## Hf3ZrNi4Ga2BiSb (C2)
GGA-PBEsol results
hole effective mass (harmonic mean over directions): 0.607 m0
alloy formation enthalpy from the C2 parent compounds Hf3ZrNi4Ga2Sb2 and Hf3ZrNi4Ga2Bi2: 1.868 meV atom⁻¹

## tellurium(IV) bromide (TeBr4) (C2/c), neutral vacancy on the Br sublattice (VBr) (2-fold site), 30-atom cell, Te-rich
PET-OMat-S+D3(BJ) (machine-learned potential) results
energy of formation: 0.96 eV

## NbW4CN4 (P3m1), substitutional As on the N site (AsN) (site 2 of 4), 1 in 16
r2SCAN+D3(BJ)-ATM results
N(E) within ~0.4 eV of E_F: 0.285 states/eV per atom

## Ti5NbMo4Co2 (I4/mmm)
GGA-PBEsol results
magnetic moment per atom: 0.05 Bohr magnetons per atom

## Pb4SnSe2Te3 (Imm2), (010) face, 12.6 Å film
r2SCAN+rVV10 results
remark: doubtful: the k-points may have missed a band edge, or a crossing of bands
calculated minimum vertical band gap: 1.177 eV

## Ti2RhCuAl8 (P4/mmm), substitutional Hg on the Al site (HgAl) (next to 5 Al, 2 Rh and 2 Ti), 1 in 16
BLYP results
N(E) within ~0.4 eV of E_F: 0.525 states/eV per atom

## Sc2FeAu (P4/mmm), neutral antisite Fe on the Au sublattice (FeAu), 32-atom cell, from the pure elements
GGA-PBEsol results
energy of formation: 2.07 eV

## HgSn3SbAs (P2_1/m), (001) face, 8.9 Å film
r2SCAN meta-GGA results
specific surface energy: 0.33 J/m²

## Pt3TeS2Se3, nanosheet
r2SCAN meta-GGA results
remark: doubtful
EA: 4.19 eV

## In6TeS2Se3, nanosheet
r2SCAN meta-GGA results
remark: doubtful
EA: 4.17 eV

## LiC2HO2 (P-1), (010) face, 14.1 Å film
SCAN results
remark: doubtful: it includes the strain energy of another functional's geometry
specific surface energy: 0.33 J/m²

## PdNiGe (P-62m), (10-10) face, 16.1 Å film
r2SCAN meta-GGA results
specific surface energy: 1.61 J/m²

## Co5Pd3 (R3m), (11-20) surface, 3.9 Å film
r2SCAN+rVV10 results
magnetic moment per atom: 1.38 Bohr magnetons per atom

## KCrSeTe (R3m), (11-20) face, 7.9 Å film
r2SCAN+rVV10 results
EA: 3.67 eV

## thallous nitrite (TlNO2) (P3_121)
MACE-MPA-0 (machine-learned potential) results
V/N: 18.0 Å3/atom

## KNa2PO3S (Cm), substitutional Cl on the S site (ClS), 1 in 4
GGA-PBEsol results
substitutional energy: 0.82 eV

## TiIrCo4 (F-43m), substitutional Rh on the Co site (RhCo), 1 in 16
rMS-RPBEl results
remark: doubtful
N(E) within ~0.4 eV of E_F: 1.028 states/eV per atom
near-E_F spin polarization: -52.01 %
net μ_spin per cell: 24.85 μB
highest spin moment of any atom: 1.740 μB

## Nb2NiSi2 (Immm)
GGA-PBEsol results
formation energy from the elements: -0.80 eV per atom

## NiCuAl (Cmcm), (001) face, 5.7 Å film
HSE06 hybrid DFT results
remark: doubtful: it includes the strain energy of another functional's geometry
specific surface energy: 1.92 J/m²

## SrCaPI (R3m)
DD-RSH-CAM results
calculated width of the largest electronic gap close to E_F: 2.786 eV
calculated HOMO-LUMO energy gap ΔE_HL: 2.786 eV

## ordered Cd0.5Hg0.5S0.5Se0.5 (Pmn2_1), (100) face, 10.6 Å film
HSE06 hybrid DFT results
calculated minimum vertical band gap: 1.838 eV

## ordered Sn0.2Ge0.8S0.6Te0.4 (R3m)
r2SCAN meta-GGA results
hole effective mass (harmonic mean over directions): 0.082 m0

## La4BiAs2Se (P2/m), neutral As-on-Se antisite, 32-atom cell, from the pure elements
vdW-DF-cx results
remark: doubtful: it includes the strain energy of another functional's geometry
energy of formation: 1.12 eV

## Nb3VRu4 (P4/mmm), neutral vacancy on the Nb sublattice (v_Nb) (14-fold site), 32-atom cell
DFT-LDA results
N(E) within ~0.4 eV of E_F: 0.881 states/eV per atom